First-principles data

vdW-DF-cx run on Cu5PdSn2 [I4/mmm] (remark: doubtful: it includes the strain energy of another functional's geometry) finished: formation energy from the elements = 0.0 eV atom⁻¹
HSE06 run on Al2CuBa2 [R-3m, No. 166] finished: volume = 34 Å³/atom
r2SCAN run on AgSnGe [F-43m, No. 216], cell parameters taken from SnPtGe finished: average nearest-neighbor distance = 2.714 Å, average nearest-neighbor distance at the 8-coordinate Ag site = 2.714 Å
SevenNet-0 (machine-learned potential) run on InB3P3Sb [P3m1, No. 156] finished: C44 = 22.70 GPa, VRH Poisson's ratio = 0.343, empirically estimated Vickers hardness = 4.481 GPa, aggregate compressional wave velocity V_P = 5.153 km/s, transverse wave speed c_T in a polycrystalline solid = 2.522 km/s, Debye temperature derived from elastic moduli = 334.0 K
PBEsol run on Hf2Nb2GeSi [P4mm, No. 99] finished: DOS near E_F (about ±0.2 eV) = 0.672 states/eV per atom, modulus of rigidity (Hill average) = 50.42 GPa, VRH Young's modulus = 136.6 GPa, C11 = 194.5 GPa, C12 = 171.7 GPa, C13 = 89.94 GPa
HISS run on CoFeCrSi [F-43m, No. 216] finished: calculated band-gap energy = 0.0 eV
TPSS run on W2V2CN [I-4m2, No. 119] finished: DOS near E_F (about ±0.2 eV) = 0.465 states/eV per atom
r2SCAN run on NiPtBa [Imma, No. 74] finished: calculated band-gap energy = 0.0 eV